First-principles data

Calculations on InGaSe3 in P63/mmc with PET-OMAD-S (machine-learned potential) yield a bulk modulus of 61 GPa.
With r²SCAN, we obtain for KLaCr2O6 in P4/mmm (at a pressure of 2 GPa) a net moment of 0.40 μB per atom.